{"compound": "AlCu2GaO2Se2", "space_group": "C2, #5", "method": "r²SCAN", "mean distance from the O site to its 4 nearest neighbours [Å]": 2.072}